First-principles data

Calculations on the Au2 C3 Zr4(0001) surface [#166] with r2SCAN yield a F adsorption energy (r2SCAN) of -0.27 eV.